Simulation summary

1. BaAuNiF6 (#5): DFT-PBEsol average distance from the Au site to its 4 nearest neighbors 2.145 angstrom